Simulation summary

According to DFT-r2SCAN, NpOS [P4/nmm, #129] has a magnetization M of 1.00 μ_B/atom.

At the DFT-r2SCAN level, YFeAl5 [P4/mmm, #123] shows a magnetization M of 0.00 μ_B/atom.

At the DFT-r2SCAN level, YScFe4B4 [P4/mmm, #123] shows a magnetization M of 0.00 μ_B/atom.

At the DFT-r2SCAN level, Li2CrVSe4 [P2/m, #10] shows a magnetization M of 0.62 μ_B/atom.

At the DFT-r2SCAN level, WNi8Ir2 [P-1] shows a magnetization M of 0.16 μ_B/atom.

At the DFT-r2SCAN level, CePtH5 [Imm2, #44] shows a magnetization M of 0.00 μ_B/atom.

At the r2SCAN+U level, Ni3TeO8 [P2] shows a magnetization M of 0.33 μ_B/atom.

According to DFT-r2SCAN, Ca6Ga2Sb [Immm, #71] has a magnetization M of 0.12 μ_B/atom.

At the DFT-r2SCAN level, La2Ni3RuAs4 [P-4m2, #115] shows a magnetization M of 0.07 μ_B/atom.

According to r2SCAN+U, Ca2BiMnO6 [C2/m] has a magnetization M of 0.00 μ_B/atom.

At the r2SCAN+U+rVV10 level, CsRb2MoCl8 [P2/m] shows a magnetization M of 0.17 μ_B/atom.

According to DFT-r2SCAN, Sc10In3Te3 [P-62m] has a magnetization M of 0.00 μ_B/atom.

According to DFT-r2SCAN, LiBaGdO3 [Cmcm, #63] has a magnetization M of 0.00 μ_B/atom.

At the DFT-r2SCAN level, Sr2NpO5 [C2/c, #15] shows a magnetization M of 0.00 μ_B/atom.

According to r2SCAN+rVV10, C12H32CuLi2O18 [P1] has a magnetization M of 0.02 μ_B/atom.

At the r2SCAN+U level, K4InPu3O12 [P-1, #2] shows a magnetization M of 0.00 μ_B/atom.

At the r2SCAN+U+rVV10 level, Rb3KMn2Cl9 [P-3m1, #164] shows a magnetization M of 0.60 μ_B/atom.

According to DFT-r2SCAN, TiV2Fe3 [P4/mmm, #123] has a magnetization M of 0.34 μ_B/atom.

According to DFT-r2SCAN, Co4NiPt [Pmmm, #47] has a magnetization M of 1.46 μ_B/atom.

At the r2SCAN+rVV10 level, PaSnBr6 [C2/m] shows a magnetization M of 0.00 μ_B/atom.

According to DFT-r2SCAN, MnIr2 [Cm] has a magnetization M of 0.00 μ_B/atom.

At the DFT-r2SCAN level, Mg2VSbO6 [R3] shows a magnetization M of 0.00 μ_B/atom.

According to DFT-r2SCAN, SrEuH2Cl2 [P4mm, #99] has a magnetization M of 1.17 μ_B/atom.

According to r2SCAN+U, HgCrF5 [C2/c, #15] has a magnetization M of 0.00 μ_B/atom.